Compound; System; Theory; Remark; Result
(CH3)3SiCl* on an otherwise adsorbate-free W(110) facet; coverage 0.88 per nm², intact; r2SCAN+rVV10; at best metastable, as a reacted form is lower in r2SCAN+rVV10; "adsorbate net charge from Bader analysis -0.04 e; work function shift upon adsorption -1.22 eV"
clean monoclinic WO3(001) substrate after NH3 adsorption; coverage 0.92 per nm², intact; r2SCAN+rVV10; -; "adsorbate net charge from Bader analysis 0.13 e; vacuum level shift upon adsorption -0.61 eV"
TiBr4(ads) on clean Ir(111); coverage 0.98 per nm², intact; r2SCAN+rVV10; -; "adsorbate net charge from Bader analysis 0.02 e; work function shift upon adsorption -0.16 eV"
cyclo[CH(O)CHCHCHCH]* on Ru(0001); -; rev-vdW-DF2; -; "q_ads (Bader) -0.77 e; ΔΦ upon adsorption (1 adsorbate per 1.02 nm²) -0.70 eV; highest harmonic vibrational frequency of the adsorbate 3063 cm⁻¹"
SiMe3Cl adsorbed on bare monoclinic HfO2(001); coverage 0.95 per nm², intact; r2SCAN+rVV10; "the surface is metastable, as it has a lower form; at best metastable, as a reacted form is lower in r2SCAN+rVV10; a bond of the surface opens"; "adsorbate net charge from Bader analysis 0.06 e; vacuum level shift upon adsorption -1.26 eV"
CH3CH2I adsorbed on Mo(110) with a precoverage of 2.9 (CH3)3CN nm⁻²; 1.75 nm² cell; rev-vdW-DF2; -; "q_ads (Bader) -0.23 e; adsorbate-induced work function change -0.19 eV; highest harmonic vibrational frequency of the adsorbate 3091 cm⁻¹"
atomic F adsorbed on fluorinated α-Al2O3(1-102), with 8.2 terminal F and 8.2 bridging F per nm²; coverage 0.82 per nm²; r2SCAN+rVV10; "the gap nearly closes, so it's sensitive to the cell and method; the clean slab may have lower forms; the surface is metastable, as it has a lower form; a bond of the surface opens"; "adsorbate net charge from Bader analysis -0.86 e; vacuum level shift upon adsorption 0.44 eV; adsorbate magnetic moment, Hirshfeld spin analysis, magnitude 0.00 μB"
clean anatase TiO2(101) with adsorbed SiH3Cl; coverage 0.86 per nm², intact; r2SCAN+rVV10; at best metastable, as a reacted form is lower in r2SCAN+rVV10; "adsorbate net charge from Bader analysis 0.04 e; vacuum level shift upon adsorption -0.43 eV"